Calculated properties

r2SCAN gives the Ga3Ni2Sr3 (001) surface (space group C2/m, No. 12) (remark: on the Sr side of (001), with the saddle 0.98 eV below the gas) a barrier to splitting gaseous H2O in r2SCAN of 0.00 eV.
r2SCAN gives the (113) surface of TaNi6Ga (space group P4/mmm) (no spin) a surface energy of 2.46 J/m2.
r2SCAN predicts that Co4Y3 (space group Immm, No. 71) has a formation energy of -0.10 eV/atom.
r2SCAN+rVV10 gives SnZn2O4 (space group R-3, No. 148) a volume of 12.8 Å³/atom.
r2SCAN+rVV10 predicts that W2DyCsO8 (space group P2/c, No. 13) has a density of 6.92 g/cm³ and an energy above competing phases of 12 meV/atom.
r2SCAN+rVV10 predicts that the neutral tellurium vacancy in Al2GeTe (space group I-42d, No. 122) has a change of the net moment by a vacancy of 0.00 μB.
RPBE gives the In4Pt4Y (0001) surface (space group P6_3/mmc, No. 194) (remark: on (0001), nearest to Pt) a barrier to splitting gaseous H2 in RPBE of 0.76 eV and a transition-state energy for splitting H2 in RPBE of 0.76 eV.
r2SCAN predicts that the (013) surface of FeCoSi (space group Pnma) has a surface energy of 1.83 J/m2.
r2SCAN predicts that hexagonal perovskite Nb4Ba5O15 (spin polarization neglected) has a formation energy of -3.21 eV/atom.
r2SCAN+rVV10 gives the KSbSe2 (10-1) surface (space group P-1, No. 2) a surface energy of 0.27 J/m2.
r2SCAN gives Ba3SrTa2O9 (space group P-3m1) a density of 7.16 g/cm³, an energy above competing phases of -18 meV/atom and a cohesive energy of 6.57 eV/atom.
HSE06 gives ordered Hg0.5Cd0.5Te0.5Se0.5 (space group Cc, No. 9) a calculated least direct gap of 0.66 eV and a calculated band gap with spin-orbit coupling of 0.46 eV.
PBEsol gives Hf5BN4 (space group I4/m, No. 87) (remark: 94% if the elements aren't told apart) a share of the equilibrium shape on its main form of face of 60 %.
r2SCAN+rVV10 gives ordered Mg0.75Cd0.25Se (space group Pm-3m, No. 221) a density of 4.95 g/cm³, an energy above competing phases of 31 meV/atom and a cohesive energy of 3.45 eV/atom.
r2SCAN gives the HfCu2Ca2S5 (010) surface (space group C2/m, No. 12) an adsorption energy of whole H2 in r2SCAN of -0.16 eV.
r2SCAN gives Zr3O (space group P6322) (no spin) a formation energy of -1.51 eV/atom.
r2SCAN gives CdCu2GeTe3S (space group Cm, No. 8) a volume of 26.2 Å³/atom.
r2SCAN gives the L12 Pd3Ti (211) surface a work function of 4.48 eV.
r2SCAN gives Ti8NH2 (space group P-3m1) (remark: the magnetic order is undecided) a net magnetic moment of 0.05 μB/atom.
r2SCAN+rVV10 gives the AgCu2Y2 (211) surface (space group P4/mbm, No. 127) a work function of 3.43 eV.
r2SCAN predicts that the AlCuHo (10-10) surface (space group P-62m, No. 189) has a work function of 3.17 eV.
r2SCAN gives the (011) surface of Ho2Al3 (space group Fdd2) a surface energy of 1.36 J/m2.
PBE0 predicts that WZr15O32 (space group I-42m, No. 121) has a volume of 11.1 Å³/atom.
r2SCAN predicts that the Pt5Y (30-31) surface (space group P6/mmm, No. 191) has a surface energy of 1.63 J/m2.
r2SCAN gives hydrogen in an interstitial position in Zn10Rh18GeB8 (space group P4/mbm, No. 127) a binding energy of one added H atom of -0.34 eV, a volume that one added H atom takes up of 2.6 Å³ and a change of the cell's net moment with one H atom added of 0.00 μB.
r2SCAN gives W2InLiO8 (space group C2/c, No. 15) a calculated band gap of 3.58 eV.
r2SCAN predicts that OsCo3O8 (space group Immm, No. 71) (remark: the magnetic order is undecided) has a net magnetic moment of 0.08 μB/atom.
r2SCAN+rVV10 predicts that the In2Sm5Te2 (100) surface (space group Cmce, No. 64) has a surface energy of 0.63 J/m2.
r2SCAN+rVV10 predicts that In2Pd3Zr (space group P-3m1, No. 164) has a net magnetic moment of 0.00 μB/atom.
r2SCAN+rVV10 gives Ca3MoO6 (space group R-3) a density of 3.80 g/cm³, an energy above competing phases of 2 meV/atom and a cohesive energy of 5.95 eV/atom.
r2SCAN predicts that MnSi2 (space group P4/mmm, No. 123) (spin polarization neglected) has a formation energy of -0.16 eV/atom.
r2SCAN+rVV10 predicts that the ordered CuIn0.5Al0.5SeS (1-10) surface (space group P1, No. 1) has a surface energy of 0.63 J/m2.